Relaxed structures from a DFT study of N on Ge's site next to Sb on Ge's site in Ge (Fd-3m)

They can include metastable forms and reference structures, such as a clean host or a free molecule. Learned potentials proposed many of the starting structures, and made any amorphous part.

A periodic cell (Ge254NSb), relaxed in HSE06:
256
Lattice="-11.372 11.372 11.372 11.372 -11.372 11.372 11.372 11.372 -11.372" pbc="T T T"
Ge 9.943 12.794 -9.941
Ge 11.369 11.366 -8.53
Ge 8.511 14.212 -8.511
Ge 7.107 7.108 -7.104
Ge 9.947 9.944 -7.109
Ge 7.078 12.795 -7.076
Ge 8.528 5.687 -5.682
Ge 5.683 8.532 -5.682
Ge 11.372 8.479 -5.733
Ge 8.524 11.369 -5.683
Ge 5.639 14.214 -5.636
Ge 7.107 4.266 -4.267
Ge 9.949 7.108 -4.267
Ge 15.628 7.103 -4.275
Ge 12.791 9.919 -4.294
Ge 7.096 9.958 -4.26
Ge 9.949 12.789 -4.265
Ge 4.179 12.81 -4.182
Ge 11.374 11.354 -2.86
Ge 8.528 2.843 -2.843
Ge 14.212 2.849 -2.839
Ge 5.681 5.689 -2.844
Ge 11.372 5.687 -2.843
Ge 17.053 5.687 -2.846
Ge 2.834 8.544 -2.834
Ge 8.526 8.533 -2.844
Ge 5.67 11.381 -2.834
Ge 2.843 19.893 -2.839
Ge 2.728 14.235 -2.705
Ge 12.785 1.43 -1.42
Ge 18.482 1.424 -1.414
Ge 4.266 4.262 -1.424
Ge 9.949 4.266 -1.422
Ge 15.638 4.267 -1.419
Ge 1.419 7.109 -1.42
Ge 7.109 7.106 -1.423
Ge 12.798 7.108 -1.423
Ge 4.267 9.948 -1.415
Ge 9.953 9.949 -1.424
Ge 7.105 12.796 -1.42
Ge 4.273 15.636 -1.421
Ge 1.32 12.894 -1.052
Ge 14.202 0.012 0.004
Ge 19.9 0 0.006
Ge 5.685 2.838 -0.002
Ge 11.367 2.848 0.004
Ge 17.057 2.845 0.005
Ge 2.84 5.682 -0.006
Ge 8.529 5.685 0.001
Ge 14.232 5.703 0.003
Ge 0.009 8.532 0.009
Ge 5.689 8.525 0.003
Ge 11.376 8.529 -0.002
Ge 8.532 11.375 -0.006
Ge 5.683 14.206 0.009
Ge 2.728 16.92 -0.02
Ge 2.871 11.343 0.053
N 0.513 13.701 0.514
Ge -1.053 12.894 1.321
Ge 1.32 15.267 1.321
Ge 12.791 -1.419 1.427
Ge 18.477 -1.423 1.428
Ge 4.262 1.416 1.42
Ge 9.943 1.412 1.421
Ge 15.634 1.423 1.427
Ge 1.413 4.264 1.414
Ge 7.11 4.257 1.42
Ge 12.803 4.272 1.421
Ge -1.421 7.109 1.419
Ge 4.27 7.094 1.416
Ge 9.957 7.105 1.42
Ge 7.12 9.945 1.416
Ge 7.105 15.635 1.419
Ge 4.179 18.397 1.405
Ge 1.414 21.314 1.415
Ge 1.452 9.915 1.453
Ge 4.3 12.762 1.453
Ge -2.705 14.235 2.728
Ge -0.02 16.92 2.728
Ge 8.524 -2.846 2.846
Ge 5.679 -0.011 2.842
Ge 11.369 0.001 2.849
Ge 2.83 2.839 2.831
Ge 8.528 2.837 2.843
Ge 14.213 2.845 2.849
Ge -0.006 5.682 2.84
Ge 5.685 5.677 2.835
Ge 11.378 5.687 2.843
Ge -2.834 8.544 2.834
Ge 8.538 8.53 2.835
Ge 5.67 17.049 2.834
Ge -2.84 19.893 2.844
Ge 2.828 19.877 2.828
Ge 14.214 -2.837 2.854
Ge 17.051 0.001 2.854
Ge 2.861 8.496 2.862
Ge 0.053 11.343 2.872
Ge 5.719 11.353 2.862
Ge 2.871 14.161 2.872
Ge 4.246 4.263 4.246
Ge 7.099 7.116 4.244
Ge 9.952 9.969 4.246
Ge -4.182 12.81 4.18
Ge 1.404 18.397 4.18
Ge 12.791 -4.235 4.296
Ge 4.255 -1.44 4.255
Ge 9.947 -1.42 4.271
Ge 15.627 -1.412 4.283
Ge 1.42 1.416 4.262
Ge 7.105 1.415 4.266
Ge 12.786 1.428 4.273
Ge -1.425 4.262 4.266
Ge 9.951 4.263 4.262
Ge 15.634 4.268 4.271
Ge 1.416 7.094 4.27
Ge 12.799 7.11 4.266
Ge -1.415 9.948 4.267
Ge 4.271 9.943 4.272
Ge 1.452 12.762 4.3
Ge 7.12 12.799 4.27
Ge -1.422 15.636 4.273
Ge 4.267 15.63 4.267
Ge -5.637 14.215 5.639
Ge 14.218 -5.682 5.689
Ge 5.683 -2.847 5.683
Ge 11.372 -2.796 5.736
Ge 2.842 -0.011 5.68
Ge 8.532 -0.001 5.695
Ge 14.2 0.015 5.71
Ge -0.002 2.838 5.686
Ge 5.66 2.84 5.66
Ge 11.366 2.849 5.699
Ge -2.845 5.689 5.682
Ge 2.834 5.677 5.685
Ge 8.515 5.699 5.655
Ge 14.215 5.682 5.695
Ge -5.682 8.532 5.683
Ge 0.003 8.526 5.69
Ge 5.688 8.527 5.688
Ge 11.374 8.555 5.66
Ge -2.834 11.381 5.671
Ge 2.861 11.353 5.719
Ge 8.538 11.38 5.685
Ge 0.009 14.206 5.683
Ge 5.689 14.212 5.689
Ge 2.834 17.049 5.671
Ge 7.109 -7.106 7.109
Ge 12.798 -7.106 7.107
Ge 9.949 -4.262 7.107
Ge 15.628 -4.254 7.112
Ge 7.107 -1.425 7.107
Ge 4.265 1.415 7.105
Ge 9.936 1.438 7.125
Ge -4.267 4.266 7.107
Ge 1.419 4.257 7.111
Ge 7.053 4.303 7.054
Ge 12.777 4.278 7.125
Ge -7.104 7.108 7.107
Ge -1.424 7.106 7.109
Ge 4.244 7.116 7.099
Ge 9.912 7.161 7.054
Ge 1.416 9.945 7.121
Ge -4.26 9.958 7.097
Ge 7.099 9.971 7.099
Ge -7.077 12.795 7.078
Ge -1.421 12.796 7.106
Ge 4.27 12.799 7.121
Ge 1.419 15.635 7.106
Ge 12.776 -1.337 7.19
Ge 8.445 2.872 8.445
Ge 11.342 5.77 8.445
Ge 8.529 -8.53 8.53
Ge 11.372 -5.686 8.528
Ge 2.846 -2.846 8.525
Ge 8.528 -2.847 8.528
Ge 5.694 -0.001 8.533
Ge -2.844 2.843 8.528
Ge 2.843 2.837 8.528
Ge -5.682 5.687 8.528
Ge 0 5.685 8.53
Ge 5.655 5.699 8.516
Ge -2.845 8.533 8.526
Ge 2.834 8.53 8.538
Ge 8.516 8.56 8.516
Ge -5.683 11.369 8.525
Ge -0.006 11.375 8.533
Ge 5.685 11.38 8.538
Ge -8.512 14.212 8.512
Ge 11.352 0.115 8.667
Ge 9.949 -7.107 9.949
Ge 7.107 -4.262 9.949
Ge 4.27 -1.42 9.948
Ge 1.421 1.412 9.943
Ge 7.125 1.438 9.937
Ge -1.422 4.266 9.949
Ge -4.267 7.108 9.949
Ge 12.777 7.09 9.937
Ge 7.053 7.161 9.912
Ge -7.11 9.944 9.948
Ge -9.941 12.794 9.944
Ge -4.265 12.789 9.949
Ge 9.95 -1.43 9.951
Ge 4.262 4.263 9.952
Ge 1.419 7.105 9.958
Ge -1.425 9.949 9.953
Ge 4.246 9.969 9.952
Ge 9.951 9.953 9.952
Sb 10.06 4.155 10.06
Ge 8.444 5.77 11.343
Ge 11.367 -8.533 11.368
Ge 8.528 -5.686 11.372
Ge 5.735 -2.796 11.372
Ge 2.849 0.001 11.37
Ge 8.667 0.115 11.353
Ge 0.003 2.848 11.367
Ge 5.698 2.849 11.366
Ge -2.844 5.687 11.372
Ge 2.843 5.687 11.378
Ge -5.733 8.479 11.373
Ge -0.002 8.529 11.377
Ge 11.366 8.516 11.366
Ge 5.659 8.555 11.375
Ge -8.531 11.366 11.37
Ge -2.861 11.354 11.375
Ge 7.107 -7.106 12.798
Ge 4.295 -4.235 12.792
Ge 1.427 -1.419 12.792
Ge 7.19 -1.337 12.777
Ge -1.421 1.43 12.785
Ge 4.273 1.428 12.787
Ge 1.421 4.271 12.803
Ge 7.125 4.278 12.777
Ge -1.423 7.108 12.798
Ge 4.265 7.11 12.8
Ge 9.936 7.09 12.777
Ge -4.294 9.919 12.792
Ge 5.689 -5.682 14.218
Ge 2.854 -2.837 14.214
Ge 0.004 0.012 14.203
Ge 5.71 0.015 14.2
Ge -2.84 2.849 14.212
Ge 2.849 2.845 14.214
Ge 0.002 5.703 14.233
Ge 5.694 5.682 14.216
Ge 7.112 -4.254 15.629
Ge 4.283 -1.412 15.627
Ge 1.427 1.423 15.634
Ge -1.419 4.267 15.638
Ge 4.27 4.268 15.635
Ge -4.276 7.103 15.629
Ge 2.854 0.001 17.052
Ge 0.004 2.845 17.057
Ge -2.847 5.687 17.054
Ge 1.428 -1.423 18.477
Ge -1.415 1.424 18.483
Ge 0.006 0 19.9

A periodic cell (Ge254NSb), relaxed in r2SCAN:
256
Lattice="-11.3521 11.3521 11.3521 11.3521 -11.3521 11.3521 11.3521 11.3521 -11.3521" pbc="T T T"
Ge 9.925 12.771 -9.923
Ge 11.349 11.346 -8.515
Ge 8.496 14.187 -8.496
Ge 7.094 7.095 -7.09
Ge 9.929 9.927 -7.095
Ge 7.066 12.772 -7.064
Ge 8.512 5.677 -5.671
Ge 5.672 8.516 -5.671
Ge 11.351 8.466 -5.72
Ge 8.509 11.349 -5.672
Ge 5.63 14.19 -5.627
Ge 7.094 4.258 -4.258
Ge 9.931 7.095 -4.258
Ge 15.601 7.09 -4.266
Ge 7.084 9.94 -4.252
Ge 12.769 9.903 -4.285
Ge 9.931 12.767 -4.256
Ge 4.174 12.786 -4.176
Ge 11.354 11.335 -2.854
Ge 8.513 2.838 -2.838
Ge 14.186 2.843 -2.833
Ge 5.671 5.679 -2.838
Ge 11.351 5.676 -2.838
Ge 17.023 5.676 -2.84
Ge 2.829 8.528 -2.828
Ge 8.51 8.518 -2.838
Ge 5.661 11.36 -2.828
Ge 2.839 19.859 -2.834
Ge 2.726 14.209 -2.704
Ge 12.762 1.427 -1.418
Ge 18.449 1.42 -1.411
Ge 4.258 4.254 -1.421
Ge 9.931 4.258 -1.419
Ge 15.61 4.259 -1.416
Ge 1.416 7.096 -1.417
Ge 7.096 7.092 -1.42
Ge 12.774 7.095 -1.42
Ge 4.26 9.928 -1.412
Ge 9.935 9.931 -1.421
Ge 7.092 12.773 -1.417
Ge 4.265 15.609 -1.419
Ge 1.323 12.866 -1.057
Ge 14.177 0.012 0.005
Ge 19.865 -0.001 0.007
Ge 5.675 2.833 -0.001
Ge 11.347 2.842 0.004
Ge 17.027 2.839 0.005
Ge 2.834 5.672 -0.005
Ge 8.514 5.675 0.002
Ge 14.206 5.692 0.003
Ge 0.008 8.516 0.009
Ge 5.68 8.509 0.004
Ge 11.356 8.514 -0.001
Ge 8.517 11.354 -0.005
Ge 5.673 14.181 0.009
Ge 2.726 16.894 -0.018
Ge 2.868 11.321 0.054
N 0.532 13.656 0.534
Ge -1.059 12.865 1.325
Ge 1.323 15.248 1.325
Ge 12.769 -1.417 1.425
Ge 18.444 -1.42 1.426
Ge 4.254 1.413 1.418
Ge 9.925 1.409 1.42
Ge 15.606 1.42 1.425
Ge 7.097 4.249 1.418
Ge 1.41 4.256 1.412
Ge 12.78 4.263 1.42
Ge -1.419 7.096 1.418
Ge 4.262 7.081 1.414
Ge 9.94 7.092 1.418
Ge 7.107 9.927 1.414
Ge 7.092 15.608 1.418
Ge 4.174 18.367 1.404
Ge 1.411 21.276 1.413
Ge 1.449 9.897 1.451
Ge 4.292 12.74 1.451
Ge -2.706 14.209 2.728
Ge -0.02 16.894 2.728
Ge 8.509 -2.842 2.841
Ge 14.188 -2.832 2.85
Ge 5.669 -0.011 2.838
Ge 11.349 0.001 2.845
Ge 17.021 0.001 2.85
Ge 2.825 2.834 2.826
Ge 8.513 2.831 2.839
Ge 14.188 2.84 2.845
Ge -0.007 5.672 2.836
Ge 5.675 5.666 2.831
Ge 11.357 5.676 2.839
Ge -2.83 8.528 2.831
Ge 8.522 8.514 2.831
Ge 5.661 17.019 2.831
Ge 2.823 19.843 2.825
Ge -2.836 19.859 2.841
Ge 2.856 8.48 2.857
Ge 0.052 11.321 2.87
Ge 5.708 11.333 2.857
Ge 2.868 14.136 2.869
Ge 4.247 -1.437 4.249
Ge 4.238 4.255 4.24
Ge 7.086 7.103 4.238
Ge 9.934 9.951 4.24
Ge -4.178 12.786 4.176
Ge 1.403 18.367 4.176
Ge 12.769 -4.229 4.288
Ge 9.929 -1.418 4.263
Ge 15.6 -1.411 4.276
Ge 1.416 1.414 4.255
Ge 7.092 1.412 4.258
Ge 12.764 1.425 4.266
Ge -1.422 4.254 4.259
Ge 9.934 4.255 4.255
Ge 15.607 4.259 4.263
Ge 1.413 7.081 4.264
Ge 12.776 7.097 4.258
Ge -1.414 9.928 4.262
Ge 4.263 9.926 4.265
Ge 1.449 12.74 4.294
Ge 7.107 12.776 4.264
Ge -1.42 15.609 4.267
Ge 4.26 15.603 4.262
Ge 8.5 5.688 5.646
Ge -5.629 14.19 5.632
Ge 14.192 -5.672 5.68
Ge 5.672 -2.843 5.674
Ge 11.351 -2.793 5.725
Ge 2.836 -0.011 5.671
Ge 8.516 -0.002 5.683
Ge 14.175 0.014 5.7
Ge -0.003 2.833 5.676
Ge 5.649 2.835 5.651
Ge 11.346 2.843 5.689
Ge -2.84 5.679 5.673
Ge 2.829 5.667 5.676
Ge 14.191 5.673 5.683
Ge -5.673 8.516 5.674
Ge 0.002 8.509 5.681
Ge 5.678 8.511 5.679
Ge 11.354 8.54 5.651
Ge 2.856 11.333 5.71
Ge -2.83 11.36 5.663
Ge 8.522 11.36 5.676
Ge 0.008 14.181 5.674
Ge 5.68 14.187 5.681
Ge 2.829 17.019 5.663
Ge 7.041 4.294 7.043
Ge 9.895 7.148 7.043
Ge 7.096 -7.094 7.098
Ge 12.774 -7.094 7.096
Ge 9.931 -4.256 7.095
Ge 15.601 -4.247 7.1
Ge 7.094 -1.424 7.095
Ge 4.257 1.412 7.093
Ge 9.918 1.432 7.111
Ge 1.416 4.249 7.099
Ge -4.26 4.258 7.095
Ge 12.757 4.271 7.111
Ge -7.092 7.095 7.095
Ge -1.422 7.092 7.098
Ge 4.236 7.103 7.088
Ge -4.254 9.94 7.086
Ge 1.413 9.927 7.109
Ge 7.086 9.953 7.088
Ge -7.066 12.772 7.067
Ge -1.419 12.773 7.094
Ge 4.262 12.776 7.109
Ge 1.416 15.608 7.094
Ge 12.755 -1.338 7.176
Ge 8.428 2.862 8.43
Ge 11.327 5.761 8.429
Ge 8.514 -8.515 8.516
Ge 11.351 -5.676 8.514
Ge 2.84 -2.842 8.511
Ge 8.512 -2.843 8.514
Ge 5.682 -0.002 8.518
Ge -2.839 2.838 8.514
Ge 2.837 2.831 8.514
Ge -5.672 5.676 8.514
Ge 0 5.675 8.516
Ge 5.645 5.688 8.502
Ge -2.84 8.518 8.512
Ge 2.829 8.514 8.524
Ge 8.5 8.544 8.502
Ge -5.674 11.349 8.511
Ge -0.007 11.354 8.519
Ge 5.675 11.36 8.524
Ge -8.498 14.187 8.498
Ge 11.332 0.11 8.648
Ge 9.931 -7.095 9.933
Ge 7.094 -4.256 9.932
Ge 4.261 -1.418 9.931
Ge 9.932 -1.428 9.934
Ge 1.418 1.409 9.927
Ge 7.109 1.432 9.92
Ge -1.42 4.258 9.933
Ge 4.254 4.255 9.935
Ge -4.26 7.095 9.932
Ge 1.416 7.092 9.941
Ge 7.041 7.148 9.896
Ge 12.757 7.08 9.92
Ge -7.097 9.927 9.931
Ge -1.422 9.931 9.936
Ge 9.934 9.935 9.935
Ge 4.238 9.951 9.936
Ge -9.924 12.771 9.927
Ge -4.258 12.767 9.933
Sb 10.047 4.141 10.049
Ge 11.347 -8.518 11.348
Ge 8.646 0.11 11.334
Ge 0.002 2.842 11.348
Ge 5.687 2.843 11.348
Ge 8.428 5.761 11.328
Ge 11.346 8.501 11.347
Ge 8.513 -5.676 11.353
Ge 5.723 -2.793 11.353
Ge 2.843 0.001 11.351
Ge -2.839 5.676 11.353
Ge 2.837 5.676 11.359
Ge -5.722 8.466 11.353
Ge -0.003 8.514 11.358
Ge 5.649 8.54 11.355
Ge -8.516 11.346 11.351
Ge -2.856 11.335 11.355
Ge 7.094 -7.094 12.776
Ge 4.286 -4.229 12.77
Ge 1.423 -1.417 12.77
Ge 7.174 -1.338 12.756
Ge -1.419 1.427 12.764
Ge 4.265 1.425 12.765
Ge 1.418 4.263 12.781
Ge 7.109 4.271 12.758
Ge -1.421 7.095 12.776
Ge 4.257 7.097 12.778
Ge 9.918 7.08 12.758
Ge -4.286 9.903 12.77
Ge 5.678 -5.672 14.194
Ge 2.848 -2.832 14.19
Ge 0.003 0.012 14.179
Ge 5.698 0.013 14.177
Ge -2.835 2.843 14.188
Ge 2.843 2.84 14.19
Ge 0.001 5.692 14.208
Ge 5.682 5.673 14.193
Ge 7.098 -4.247 15.602
Ge 4.274 -1.411 15.601
Ge 1.423 1.42 15.608
Ge -1.417 4.259 15.611
Ge 4.261 4.259 15.609
Ge -4.268 7.09 15.602
Ge 2.848 0.001 17.023
Ge 0.004 2.839 17.028
Ge -2.842 5.676 17.025
Ge 1.424 -1.42 18.445
Ge -1.413 1.42 18.451
Ge 0.005 -0.001 19.866
